Simulation summary

Calculations on trigonal PbGe15 (space group P3m1, #156) with PBEsol yield a density of states within about 0.4 eV of the Fermi level of 0.096 states/eV per atom.
Calculations on MoSi2C3 (space group P3m1) with TPSS yield a density of states within about 0.4 eV of the Fermi level of 0.300 states/eV per atom.
Calculations on hexagonal Nb2NiCo3 (space group P6_3/mmc, #194) with WC yield a density of states within about 0.4 eV of the Fermi level of 1.489 states/eV per atom.
With PBEsol, we obtain for hexagonal Mn2PdNiSb2 (space group P-62m, #189) a density of states within about 0.4 eV of the Fermi level of 0.637 states/eV per atom, a spin polarisation near the Fermi level of -24.25 % and a largest spin moment on one atom of 3.560 μB.
With SCAN, we obtain for tetragonal Nb5Si3 (space group I4/mcm, #140) (biaxially strained by +2% in the (001) plane) a density of states within about 0.4 eV of the Fermi level of 0.399 states/eV per atom.
Calculations on Co3Te4 (space group Fd-3m) with PBE (remark: doubtful) yield a density of states within about 0.4 eV of the Fermi level of 0.655 states/eV per atom and a spin polarisation near the Fermi level of -10.12 %.
With PBE, we obtain for tetragonal Li2FeTe2 (space group P-4m2, #115) (opposite spins on successive (110) layers) (remark: doubtful) a density of states within about 0.4 eV of the Fermi level of 0.573 states/eV per atom.
With PBEsol, we obtain for cubic ZnMn2Se4 (space group Fd-3m, #227) a density of states within about 0.4 eV of the Fermi level of 0.557 states/eV per atom, a spin polarisation near the Fermi level of 18.11 % and a largest spin moment on one atom of 3.531 μB.